{"formula": "interstitial H at the Σ5 (310)[001] symmetric tilt grain boundary in bcc Mo", "case": "one H atom per 0.31 nm² of boundary, pulled along its normal at 0 K with the lateral lattice held, 52-site bicrystal 5.2 Å across at its narrowest with boundaries 13 Å apart, strain counted from the clean bicrystal's length, tension positive", "xc": "r2SCAN meta-GGA", "normal stress (at 0% strain) [GPa]": -1.0, "normal stress (at 3% strain) [GPa]": 10.2, "normal stress (at 6% strain) [GPa]": 19.3, "normal stress (at 9% strain) [GPa]": 26.0, "normal stress (at 9.75% strain) [GPa]": 27.2}